DFT results

| Crystal | Space group | Theory | ΔH$_{f}$ [eV per atom] | experimental value |
|---|---|---|---|---|
| AsKSn | P6$_{3}$mc | HSE06+D3 | -0.47 | - |
| cubic O$_{2}$Zr | - | r2SCAN | -3.69 | O2Zr (α, P21/c): formation enthalpy = -1094 kJ/mol (298 K) |
| CsLaO$_{8}$W$_{2}$ | C2/c | HSE06 | -2.56 | - |
| CdDy$_{4}$ | I4/mmm | PBEsol | -0.13 | - |